Within ωB97X-D3(BJ), gaseous CoBr2⁻ (triplet, anion of: cobalt dibromide) is found to have a Hirshfeld charge on Co of -0.10 e, a Hirshfeld charge q(Br) per atom of -0.45 e, a Hirshfeld spin population on the Co atom of 1.93 and a Hirshfeld ρ_s per Br atom of 0.03.
the cleavage of the Sc–O bond by HF in water for the Sc(OH)F(H2O)-OSc(OH)2(H2O) cluster model of Sc2O3 (3 additional explicit waters, etchant concentration 1 mol L⁻¹, via initial coordination of the entering ligand to the metal, not the lowest route located) was studied in ωB97M-V/C-PCM//B3LYP-D4 (remark: this method missed its lab check; the metal has fewer neighbors than in many solids, so may react far more easily than its film; the metal may hold too few waters; ωB97M-V's barriers on metals are below measured ones; forms with a further bridge, which can be much lower, were left out), where its ΔG‡(25 °C, largest rise from reactants or any earlier minimum) equals 58.4 kJ mol⁻¹.
Within r²SCAN, interstitial Ni at the Ga core of the 30° Shockley partial in GaAs (F-43m) (Burgers vector 1/6⟨112⟩, line along ⟨110⟩, glide plane (111), core structure: glide set, with its core atoms paired along the line, one defect per 16.0 Å of line) (remark: this method missed its lab check in Si) is found to have a defect–dislocation binding energy at E_F = E_V + 0.18 eV, positive for attraction of 0.69 eV and a defect–dislocation binding energy at E_F = E_V + 0.88 eV, positive for attraction of 0.59 eV.
The reaction O-H* + Hf(OtBu)4 → O-Hf(OtBu)3* + tBuOH (Hf(OtBu)4 = tetrakis(tert-butoxo)hafnium) at a full inhibitor layer of bis(dimethylamino)dimethylsilane (bound by SiMe2(NMe2)2 + H* → SiC4H12N* + C2H7N; 1.7 per nm²) on amorphous HfO2 with 6.7 OH per nm² (1.19 nm² cell, gas at 10 Pa) was studied in transition-state theory on ωB97M-V//r2SCAN+rVV10 (remark: not checked against measurements; a higher saddle may lie on the way; a surface atom is drawn up, over an unknown barrier; an unconfirmed saddle; crowded by its periodic images; one patch of a glass that a learned potential made; with estimated vibrations), where its Arrhenius activation energy of the reaction from the adsorbed state at 250 °C equals 1.78 eV and its log10 of the forward rate constant from the adsorbed state (s⁻¹) at 250 °C equals -4.4.
Within HSE06, Ga on Sc's site in cubic Sc2O3 (Ia-3) (on the 8a site with 6 O neighbours at a mean 2.12 Å) (remark: a lower state may be missing; the host's gap may be too narrow) is found to have a (0/2-) level relative to the valence band maximum of 5.34 eV and a (0/2-) level's depth below the conduction band minimum of 0.39 eV.
Within LAK on r2SCAN geometries, an O atom (bonded to 1 In and 3 Zn; 2.66 Å from the defect) at an O vacancy (charge 0; the missing O was bonded to 1 In and 3 Zn; nearest metals Zn at 1.5 Å, Zn at 1.7 Å, Zn at 1.8 Å, In at 2.3 Å and Zn at 3.3 Å) in In-Ga-Zn oxide (amorphous, 1:1:4 metal atomic ratio) (remark: such values missed their lab check; a learned potential made the glass) is found to have a NQCC C_Q for ¹⁷O of -1.49 MHz.
The removal of one surface atom as PtI4(g) on initially bare Pt(111), after adsorbing 5.0 I per nm² (0.80 nm² cell) was studied in rev-vdW-DF2//r2SCAN+rVV10 (remark: not checked against measurements; an upper bound; r2SCAN+rVV10's magnetism here may be an artefact), where its energy of removal at the most favourable site found, using surface ligands where any are needed equals 7.96 eV.
Within HSE06-D3(BJ)//r2SCAN+rVV10, the etch step (*Br)2(*O)3AlBr → the surface without it + AlBr3(g) (AlBr3 leaving; once the site has reacted with 3 HBr) on Al2O3(0001) (α phase, clean surface) (1.37 nm² supercell) (remark: not checked against measurements; other bonds change too; the products lie above the transition state; the saddle covers only part of the step) is found to have an effective activation energy E_a,eff (largest rise from any state to any subsequent state, desorption included) of 6.11 eV.
ZnO (space group P6_3mc) doped with 8.8×10²⁰ cm⁻³ of Ga replacing 2.08% of the Zn atoms (ordered array of charge-neutral dopants, undoped r2SCAN cell parameters, dopant point group 3m) was studied in r²SCAN (remark: not checked against measurements), where its average Ga nearest-neighbor distance equals 1.874 Å, its distance from Ga to its closest neighboring atom equals 1.873 Å, its longest Ga nearest-neighbor bond length equals 1.878 Å, its displacement Δr of Ga relative to the host lattice site equals 0.01 Å and its mean nearest-neighbour distance at the substitution site in the pristine host equals 1.973 Å.
An O atom (bonded to 1 In, 1 Ga and 1 Zn at 1.82 to 2.04 Å) in reduced-density amorphous InGaZnO4 (ρ = 4.75 g cm⁻³) (sample 2, generated by quenching, no defect introduced) was studied in r²SCAN (remark: such values missed their lab check; a learned potential made the glass), where its NQCC C_Q for ¹⁷O equals 5.57 MHz and its η_Q equals 0.17.
Within RPBE//rev-vdW-DF2, the reaction Mo(CH2CCH2)Cp(CO)2* → MoCp(CO)2* + CH2CCH2* on Mo(321) (remark: this method puts whole depositions too far uphill) is found to have an energy change of the surface reaction, each species adsorbed on its own of -0.82 eV.
the gas-phase dissociative electron attachment e⁻ + PH2(NHMe) → PH(NHMe)⁻ + H was studied in r2SCAN-D4//ωB97X-D3(BJ) (remark: not checked against measurements), where its thermochemical threshold at 0 K equals 2.50 eV.